cubic NiRh7 in Fm-3m by r2SCAN -> site moments (Ni) 1.15 μB